First-principles data

## Li1 Mn2 O9 P2 in No. 62
Boltzmann equation in r2SCAN+U results
κC/(κP + κC) at T = 300 K (r2SCAN+U phonon BTE): 28.46 %
mode-averaged phonon linewidth normalized by frequency at 300 K in r2SCAN with a Hubbard U correction: 5.2 %

## Al2 O2 Y5 in No. 74, (101) facet
DFT-r2SCAN results
surface energy: 1.06 J/m²

## Li2 Si2 Sr1 Zn2 in No. 166, (01-12) facet
DFT-r2SCAN results
workfunction: 1.90 eV

## Ag2 Cd1 Se2 Si1 Te2 in No. 5
r2SCAN+rVV10 results
bulk modulus K: 45 GPa